- Ge2VO6 in P42/mnm, #136, element: Ge: harmonic phonons in HSE06 (with PBEsol+U's Born charges) root-mean-square displacement of Ge along one axis at 0 K by HSE06 0.0321 Å, root-mean-square displacement of Ge along one axis at 298 K by HSE06 0.05 Å